Calculated properties

NaTa7Sn2C6 in R3m was studied in DFT-r2SCAN, where its formation energy equals -0.56 eV/atom. Within DFT-r2SCAN, ZrTa2B4Bi2 in Immm is found to have a formation energy of -0.48 eV/atom.